Simulation summary

| Formula | Space group | Method | Lowest optical phonon at the zone centre (negative if imaginary) [cm⁻¹] |
|---|---|---|---|
| HfRuN<sub>2</sub> | P-6m2 | SevenNet-0 (machine-learned potential) | -370.3 |